MnCoTe2 [P-4m2], sheet, 1 layer by rVV10 (remark: doubtful: the cells may be in different spin or electronic states, so their differences needn't come from the stated change) => work function 4.55 eV
Cu₃Co₂Ti₃ [P6̄2m, #189], (101̄0) surface plane, thickness t = 16.8 Å by WC => work function 3.62 eV
Rh₄MgSe₈ [F4̄3m, #216], (001) surface plane, thickness t = 15.6 Å by r2SCAN+SOC => work function 5.58 eV
Sn₃Pd₄Mg₂, film, in (001) orientation,, ~9 Å slab cut parallel to {0001} of the hexagonal parent structure, with Pb occupying the outermost Sn sites by GGA-PBEsol => work function 4.27 eV
In₂Ir₂La [I4/mmm, #139], (100) surface plane, thickness t = 6.4 Å by HSE => work function 3.99 eV
Te [Pm-3m], (110) surface, 8.9 Å film by GGA-PBEsol (remark: doubtful) => work function 4.78 eV; vs measured: Te (P3121): work function 4.73 eV (approximate, photoelectric threshold)
HfN, (11-20) film, about 8 Å thick by GGA-PBEsol => work function 3.63 eV
Sc₄PS₄ [I4/m, #87], (110) surface plane, thickness t = 17.3 Å by GGA-PBEsol => work function 3.81 eV
Al₃AsSb₂ [I4̄m2, #119], (100) surface plane, thickness t = 6.4 Å by GGA-PBEsol (remark: doubtful) => work function 4.85 eV
Ga₂ZnAg₄Ca [R3̄m, #166], (101̄0) surface plane, thickness t = 5.1 Å by HSE => work function 3.80 eV
ZrSeTe, substitutional As impurity at the Se site (AsSe) in a sheet, on 1 of 12 sublattice sites by HSE (remark: doubtful: the k-mesh, or the interpolation on it, may be too coarse) => work function 5.00 eV
AgNiCo₂ [I4/mmm, #139], (100) surface plane, thickness t = 7.1 Å by GGA-PBEsol => work function 4.68 eV
ZnCuMg₆ [I4/mmm, #139], (100) surface plane, thickness t = 4.4 Å by r²SCAN => work function 3.66 eV
Pt₂BaAs₂ [I4/mmm, #139], (100) surface plane, thickness t = 8.9 Å by HSE (remark: doubtful) => work function 3.96 eV
RbCrSe2 [R-3m], (11-20) surface, 5.7 Å film by optB88-vdW => work function 3.28 eV
PtPdTe3Se [P3m1], sheet, 3 layers by GGA-PBEsol (remark: doubtful) => work function 5.28 eV
tantalum diselenide, neutral Ta on the Se site (TaSe) in a sheet, 36 atoms per supercell by r²SCAN (remark: doubtful) => work function 5.48 eV
MoW₈Nb₂ [C2/m, #12], (001) surface plane, thickness t = 13.7 Å by HSE => work function 3.87 eV
La2AgSi, (010) film, about 9 Å thick (on the ordered crystal's own axes), with Li for the outermost Ag by HISS+SOC (remark: doubtful: this k-mesh is coarse for a metal) => work function 2.83 eV
AuAsTe, film, in (010) orientation,, ca. 8 Å thick, in the ordered crystal's own setting, outermost As sites occupied by Bi by LDA => work function 4.37 eV
Pd₅Fe, film, in (010) orientation,, ca. 11 Å thick, outermost palladium exchanged for platinum by GGA-PBEsol => work function 5.51 eV
AgAu₈Pd₂, film, in (110) orientation,, ca. 8 Å thick, in the ordered crystal's own setting, outermost Au sites occupied by Ni by vdW-DF-cx => work function 4.80 eV
Nb₄B₂SnAs [P6̄m2, #187], (112̄0) surface plane, thickness t = 5.0 Å by SOGGA => work function 3.99 eV
Nb₄TiC₄ [I4/m, #87], (001) surface plane, thickness t = 6.7 Å by GGA-PBEsol => work function 3.70 eV
AlFe₅Mn₂ [I4/mmm, #139], (100) surface plane, thickness t = 9.7 Å by HSE (remark: doubtful: the run may have ended in a false, metastable or unconverged electronic or spin state) => work function 4.44 eV
Mo₈Ti [I4/mmm, #139], (100) surface plane, thickness t = 9.4 Å by GGA-PBEsol => work function 4.22 eV
AlZr₂N [R3̄m, #166], (112̄0) surface plane, thickness t = 4.8 Å by GGA-PBEsol => work function 3.45 eV
nickel arsenic sulfide [Pca2₁, #29], (010) surface plane, thickness t = 16.8 Å by GGA-PBEsol => work function 4.90 eV
NbZr₂Se₆, isolated sheet by GGA-PBEsol => work function 5.10 eV
GaRh₂CaGe [I4mm, #107], (100) surface plane, thickness t = 6.2 Å by GGA-PBEsol => work function 4.10 eV
Co₅Ti [Cmmm, #65], (100) surface plane, thickness t = 5.2 Å by GGA-PBEsol (remark: doubtful) => work function 4.59 eV
Mn₄GeS₈, film, in (001) orientation,, ca. 14 Å thick, in the ordered crystal's own setting, outermost S sites occupied by Se by GGA-PBEsol => work function 4.47 eV